Calculated properties

r²SCAN+rVV10 run on Pd (001) on top of YOF (0001) finished: interfacial distance = 2.29 Å
r²SCAN+rVV10 run on K (110) on top of tetragonal zirconia-structured ZrO2 (101) finished: interfacial distance = 2.33 Å